Simulation summary

Calculations on AuHgSn8 (C222) (-0.8% uniaxial strain along [100]) with PBE yield a distance from Hg to its farthest first-shell neighbor of 3.092 angstrom. With MACE-MPA-0 (machine-learned potential), we obtain for the Ag-Cu-In compound Ag2CuIn (P3m1, #156) a GH of 19.22 GPa, a modulus of elasticity (Hill average) of 53.05 GPa, a C11 of 87.18 GPa, a C12 of 63.81 GPa, a C13 of 61.29 GPa and a C33 of 122.0 GPa. Calculations on ReMoO6 (P6/mmm) with WC yield a density of electronic states g(E) within roughly 0.4 eV on either side of the Fermi level of 0.236 states/eV per atom. Calculations on bismuth manganese vanadium oxide (BiMn2VO7) (Cm, #8) (+2% biaxial strain parallel to (001)) with LAK yield a calculated E_gap of 0.73 eV. With PBEsol, we obtain for Hg3PbTe4 (Cm) (remark: doubtful) a cell volume per atom of 34.3 Å³ per atom. With PBEsol, we obtain for potassium tantalum niobium oxide (K3TaNb2O9) (Cmmm, #65) (+0.8% biaxial strain parallel to (001)) a cell volume per atom of 12.8 Å³ per atom. Calculations on rocksalt magnesium sulphide with MACE-MPA-0 (machine-learned potential) yield a polycrystalline P-wave velocity of 7.292 km/s, a polycrystalline shear wave velocity of 4.321 km/s and a θD from elastic constants of 546.4 K. With PBE, we obtain for AlIn2NSb2 (I-4m2, #119) (-3% biaxial strain parallel to (001)) (remark: doubtful) a density of electronic states g(E) within roughly 0.2 eV on either side of the Fermi level of 0.307 states/eV per atom. Calculations on InGaAl2N4 (Pm) with PBE yield an electron effective mass of 0.20 m0. With SevenNet-0 (machine-learned potential), we obtain for barium strontium tantalum oxide (BaSrTa2O6) (Fm-3m, #225) (remark: without LO-TO splitting) a highest optical phonon frequency at Γ of 751 1/cm. Calculations on aluminium tantalate (AlTaO4) (Cmmm, #65) (at 9 GPa) with LDA yield a lowest optical phonon frequency at Γ (imaginary shown as negative) of 114.9 1/cm. With r2SCAN, we obtain for lead tin titanium oxide (Pb3SnTi2O9) (Cmmm, #65) an enthalpy of formation of -2.24 eV/atom. Calculations on the Mg-Co-Sn compound MgCo6Sn6 (P6/mmm, #191) with r2SCAN yield a density of electronic states g(E) within roughly 0.4 eV on either side of the Fermi level of 0.638 states/eV per atom. With PBEsol, we obtain for CdMnSe2 (P3m1) (remark: doubtful: the gap is so narrow that the bands may be crossed or inverted) a calculated E_gap of 0.09 eV. With r2SCAN, we obtain for lithium niobium selenide (Li2NbSe2) (P-4m2, #115) (+2.4% (001) biaxial strain, out-of-plane dimension fixed) a density of electronic states g(E) within roughly 0.2 eV on either side of the Fermi level of 0.758 states/eV per atom, an elastic strain energy of 6.639 meV atom⁻¹ and a ⟨σ∥⟩ (tension positive) of 2.176 GPa. With optB88-vdW, we obtain for GaSb3Se3Te3 (Cm, #8) (remark: doubtful: it includes the strain energy of another functional's geometry) an enthalpy of formation of -0.17 eV/atom.